First-principles data

At the r²SCAN level, arsenic replacing phosphorus in orthorhombic Ba5SbP2 (#69) (1 in 8) shows a substitution energy E_sub of -0.20 eV.
According to r²SCAN+D4, monoclinic ordered In0.2Ga0.6Al0.2P (#8) has a m_h* (harmonic average over directions) of 0.394 m₀.
At the GGA-PBEsol level, the (001) surface of HfB (Cmcm) (11.2 Å film) shows a vacuum work function of 3.35 eV.
At the HSE06 level, the (110) surface of CoPtCu (I4mm) (11.3 Å film) shows a density of states within about 0.2 eV of the Fermi energy of 0.281 states/eV per atom, a spin polarization near E_F of -25.35 % and a maximum atom-resolved spin moment of 2.330 μB.
According to MACE-MPA-0+D3(BJ) (machine-learned potential), arsenic replacing oxygen (next to 6 Sr) in cubic ordered Ba0.25Sr0.75O (#221) (1 in 16) has a substitution energy E_sub of 5.50 eV.
At the HSE06 level, PdW15 (R-3m) (far pair) shows a density of states within about 0.4 eV of the Fermi energy of 0.422 states/eV per atom.
According to HSE12s, the (11-20) facet of rhombohedral potassium metathioborate (KBS2) (#167) (7.8 Å film) has an IP of 4.77 eV.
According to GGA-PBEsol, a neutral vacancy on the copper sublattice (site 4 of 7) in orthorhombic ZnCu14Ge (#38) (48-atom cell) has a density of states within about 0.4 eV of the Fermi energy of 0.310 states/eV per atom.